DFT results

Compound, System, Theory, Remark, "ΔE, separated reactants → separated products [eV]"
amorphous HfO₂ with 6.7 OH per 100 Å² of surface, "reaction [C4H9S]* + ZrCl4 → Cl* + [C4H9S]ZrCl3 at a full inhibitor layer of butanethiol (bound by BuSH + OH* → C4H9S* + H2O; 3.3 per nm²), 1.19 nm² cell", r2SCAN+rVV10, not checked against measurements; one patch of a glass that a learned potential made, 0.30